Calculated properties

With PBE+D4, we obtain for GaBNP (P3m1) a calculated bandgap energy of 0.6 eV. With DFT-r2SCAN, we obtain for ScGaO3 (R32) a calculated bandgap energy of 4.6 eV.